Simulation summary

Pca2₁ ZrO2 with In on 12.5% and Ta on 12.5% of the cation sites, mechanically free, single SQS configuration Zr24In4Ta4O64, uniform polarization flip, spacer layers turn polar and polar layers turn into spacers / r²SCAN+rVV10 (remark: another path to the same state is lower) / volume per cation site (at the transition state) 35.73 Å³ / calculated band gap (at the transition state) 4.48 eV
the gas-phase dissociative ionization e⁻ + SnOI2 → SnOI + I⁺ + 2 e⁻ / PBE0-D3(BJ)//ωB97X-D3(BJ) (remark: not checked against measurements) / thermochemical threshold energy at 0 K 12.15 eV
the second transition state in the aqueous cleavage of the Si-O bond of Si(OH)3-OZr(OH)3 (a cluster model of a silicate of Zr) by H3PO4, 3 further explicit waters, etchant at 1 mol/L, associative path; at this point: Si-O breaks / ωB97M-V/SMD//B3LYP-D4 / Si-O Wiberg bond order (bond to the leaving group) 0.19 / intrinsic atomic orbital charge on the central Si 1.91 e / intrinsic atomic orbital charge on the leaving O -0.81 e
c-Si, hydrogen in an interstitial position, charge 0, spin 1/2, about D3d symmetry, nucleus: H with 2 Si at 1.62 Å, part of the defect, 1.62 Å from the atom with the most spin / PBEsol on HSE06 geometries (remark: this charge is never the stable one; probably depends on the cell's size) / isotropic ¹H hyperfine coupling a -16.4 MHz / axial ¹H hyperfine coupling b (A∥ = a + 2b) 7.34 MHz / net spin on the atom (in its Voronoi cell) 0.050 electrons
wurtzite GaN in P63mc, interstitial Ni, charge +1, spin 1/2, about Cs symmetry, nucleus: Ga with 4 N at 1.93 to 1.95 Å, 3.84 Å from the atom with the most spin / HSE06 hybrid DFT (remark: the isotropic part lacks core polarization) / principal ⁶⁹Ga hyperfine value (smallest in size) -12.2 MHz / principal ⁶⁹Ga hyperfine value (middle in size) -12.8 MHz / principal ⁶⁹Ga hyperfine value (largest in size) -13.9 MHz
R-stacked bilayer MoS2 sliding from the AbA BcB to the AbA CaC configuration, under -4% biaxial strain, stacking listed bottom to top, anions in uppercase / r²SCAN+rVV10 (remark: not checked against measurements) / lattice constant (fixed at the lone layer's with this strain) 3.044 Å / change in the electrostatic potential step (vacuum above minus below) 82.8 mV / switchable 2D polarization (half the magnitude of the change in the vertical dipole per area) 0.366 pC/m / interlayer binding energy 22.57 meV/Å² / sliding barrier 12.14 meV per unit cell / sliding barrier per area 1.512 meV/Å²
reaction cyclo[C(CH3)CH2CH2CHCH]* → MeCpH* + H* on Ir(111), MeCpH: 1-methylcyclopentadiene / r²SCAN+rVV10//rev-vdW-DF2 (remark: not checked against measurements) / reaction energy (each species adsorbed separately) -0.63 eV
hydroxylated monoclinic HfO2(-111), with 2.3 terminal OH and 2.3 bridging OH per nm², reaction O-H* + Hf(OtBu)4 → O-Hf(OtBu)3* + tBuOH (first ligand exchange), 1.31 nm² cell / RPBE//r²SCAN+rVV10 (remark: r2SCAN+rVV10 missed its lab check on barriers; a higher saddle may lie on the way; crowded by its periodic images) / activation barrier (from the adsorbed state) 0.43 eV / transition-state energy (relative to the separated reactants) 2.20 eV / reverse barrier (from the adsorbed products) 0.48 eV
the reaction BHCl2* → BHCl* + Cl* on W(110) / RPBE//rev-vdW-DF2 / activation barrier from the adsorbed reactant 0.11 eV / energy of the transition state relative to the gas-phase reactant -1.39 eV
product complex of the gas-phase protolysis Ir(C2H4)2Cp + N2H4 → Ir(NH2NH)(C2H4)2 + CpH, spin singlet / r²SCAN-D4//ωB97X-D3(BJ) (remark: not checked against measurements) / enthalpy at 298 K relative to the separated reactants 27.8 kJ/mol
MFM capacitor of tetragonal (P4mm) PbTiO3 (001) with its Rh-terminated RhAl(001) top and bottom electrodes shorted, 17 cation planes with TiO2 outermost, RhAl (structure type CsCl) strained to the film's in-plane cell, sharp-interface monodomain model / RPBE on r²SCAN+rVV10 geometries (remark: not checked against measurements; the electrode is strained by up to 7.8%; carriers spilled into the film in r2SCAN+rVV10, so barriers and fields reflect a pinned band edge, not the interface) / out-of-plane electric field in the film (negative if it opposes the polarization) -3.0 MV/cm
reaction Pt(MeCp)(CH3)3* + O* → Pt(MeCp)(CH2)(CH3)2* + OH* on Pt(111) / rev-vdW-DF2 (remark: this method missed its lab check) / activation barrier from the separately adsorbed reactants 1.38 eV
La atom inserted into amorphous SiBCN containing 8% H, mean of per-cell minimum-energy sites / PBEsol on r²SCAN geometries (remark: not checked against measurements; the glass is a bond-switching model; the guest binds to a flaw of the glass in some cells; this method may prefer other sites; a charge between them is left out, as it didn't stay on the guest) / transition level above valence band (+3/+1) 0.43 eV
initially bare cubic TaN(100), after replacing 7.8 N per nm² by O, periodic surface cell, 0.77 nm² in area / r²SCAN+rVV10 (remark: a rebuilt layer, which a real surface needn't reach; from a provisional projection; the starting surface has a lower form) / mean O-Ta ICOHP (added O bonded to 2 Ta) -6.98 eV / mean O-Ta bond order ICOBI (added O bonded to 2 Ta) 0.89
cubic Sc2O3, zinc in an interstitial position / G0W0 from r²SCAN + r²SCAN relaxation energies (remark: a lower state may be missing; the host's gap may be too narrow; not converged with the cell's size; not checked against measurements) / transition level above valence band (+2/0) 4.90 eV
single Pd atom on freestanding 1H-NbS2 monolayer with one S vacancy in the top S layer / r²SCAN+rVV10 on rev-vdW-DF2 geometries (remark: not checked against measurements; from below, a trap on the path costs more to leave; noisy, as this method makes the sheet falsely magnetic) / barrier to pass through the sheet from where it lands (from above) 2.12 eV / barrier to pass through the sheet from where it lands (from below) 1.68 eV
Sn_i in a-SiN:H ([H] = 20 at.%), defect charge 0, energetically preferred site of each cell, arithmetic mean over cells / PBEsol on r²SCAN geometries (remark: not checked against measurements; the glass is a bond-switching model; the guest binds to a flaw of the glass in some cells) / solution energy (against bulk Sn) 1.54 eV / solution energy (against a free Sn atom) -2.03 eV
the gas-phase dissociative electron attachment e⁻ + SiH2(nPr) → SiH2⁻ + nPr / ωB97M-V//ωB97X-D3(BJ) (remark: not checked against measurements) / thermochemical threshold energy at 0 K 1.52 eV
IrAl in Pm-3m, self-supporting film (orientation (110), thickness 2.33 nm), thickness of 11 atomic planes / r2SCAN meta-GGA (remark: not checked against measurements) / excess energy over the bulk crystal (0 K) 0.142 eV/atom / excess energy per nominal surface area (0 K) 1.97 J/m²
otherwise bare AlN(10-10), reaction NH3(g) + H* → NH2* + H2(g) (exchange with a surface group; the molecule's H atom bonds to the surface group's H atom, and the rest of the molecule stays on the surface) at a surface Al atom, slab model with a 1.23 nm² lateral cell / RPBE//r²SCAN+rVV10 (remark: not checked against measurements) / adsorption energy before reaction (negative if bound) -1.49 eV / reaction energy (from the separated reactants to the separated products) -0.53 eV / reaction energy (from the separated reactants to the adsorbed products, before desorption) -0.57 eV / desorption energy of the gaseous product 0.04 eV
In-Ga-Zn oxide (amorphous, 5:1:6 metal atomic ratio), O atom (bonded to 3 In and 1 Zn; 2.72 Å from the defect) at interstitial H (charge +1; as a hydroxyl; nearest metals Zn at 2.3 Å, Zn at 2.5 Å, In at 2.5 Å, In at 2.7 Å and In at 2.9 Å) / HSE06 on r²SCAN geometries (remark: such values missed their lab check; a learned potential made the glass; the sign means little, as η is near 1) / quadrupole coupling C_Q of ¹⁷O 1.46 MHz
wurtzite AlN containing 8.33 at.% scandium relative to total cations, film orientation (0001), biaxial strain -3%, one Al44Sc4N48 SQS, switching path: uniform, via layered hexagonal / r2SCAN meta-GGA (remark: the same calculation in r2SCAN+rVV10 missed its lab check; real films switch at far lower fields) / intrinsic coercive field from the path's steepest slope (forward) 49.4 MV/cm / intrinsic coercive field from the path's steepest slope (backward) 49.4 MV/cm
amorphous Si3N4 with 4.3 NH2 and 4.3 NH per nm², RuO4 adsorbed on a full inhibitor layer of butanoic acid (bound by nPrCOOH + NH2* → C4H7O2* + NH3; 4.3 per nm²), 1.16 nm² cell / r²SCAN+rVV10 (remark: not checked against measurements; one patch of a glass that a learned potential made; the slab has a lower form) / molecular adsorption energy (negative if bound) -0.59 eV
isolated neutral F–Sb atom pair, state: lowest found, energy reference: free atoms / scalar-relativistic ωB97M-V (remark: not checked against measurements) / interaction energy (1.8 Å apart) -4.012 eV
the gas-phase dissociation In(tBu)3⁺ → In(tBu)2⁺ + tBu / ωB97M-V//ωB97X-D3(BJ) (remark: not checked against measurements) / dissociation energy at 0 K 0.83 eV
gas-phase dissociation HfCl4(SMe2)⁺ → HfCl3(SMe2) + Cl⁺ / ωB97M-V//ωB97X-D3(BJ) (remark: not checked against measurements) / dissociation energy at 0 K 9.10 eV
bare Ge(100), with buckled dimers (p(2×2)), O atom (bonded to H and C, and to Ge of the surface) of intact adsorbed EtOH, coverage 0.78 per nm² / PBEsol ΔSCF on r²SCAN+rVV10 geometries / core-level O 1s binding energy (from the vacuum level of the adsorbate-free surface, calibrated to one measured line) 538.76 eV
bulk ScF3 in Pm-3m, etch reaction ScF3(s) + PMe3(g) → ScF3(PMe3)(g) / rev-vdW-DF2//r²SCAN+rVV10 (remark: only r2SCAN+rVV10 has a lab check's verdict) / overall reaction energy per atom removed 1.99 eV
wurtzite Zn0.67Mg0.33O with La on 8.33% of the cation sites and compensating vacancies on 4.17% of the cation sites, stress-free, one quasi-random Zn26Mg16La4O48 cell / HSE06 hybrid DFT (remark: not checked against measurements) / lattice constant a 3.299 Å / lattice constant c 5.251 Å
amorphous InGaZnO4 of low density (5.24 g/cm³), O atom (bonded to 1 Ga and 2 Zn at 1.83 to 1.95 Å), defect-free, quenched sample 4 / HSE06 on r²SCAN geometries (remark: such values missed their lab check; a learned potential made the glass) / quadrupole coupling C_Q of ¹⁷O 5.28 MHz
polar orthorhombic (Pca21) ZrO2 with Be on 3.12% of the cation sites and compensating vacancies on 1.56% of the O sites, (001) thin film under +2% biaxial strain, one quasirandom Zr31BeO63 supercell / DFT-LDA (remark: not checked against measurements) / lattice constant a 5.312 Å / lattice constant b 5.135 Å / lattice constant c 4.960 Å
the gas-phase reaction Ta(O)Me3 → Ta(O)Me2 + Me / a collision-limit estimate on ωB97M-V//PBE0-D3(BJ) (remark: not checked against measurements) / log10 of an upper bound on the high-pressure rate constant in s⁻¹ (200 °C) -19.4 / log10 of an upper bound on the high-pressure rate constant in s⁻¹ (300 °C) -12.8 / log10 of an upper bound on the high-pressure rate constant in s⁻¹ (400 °C) -8.1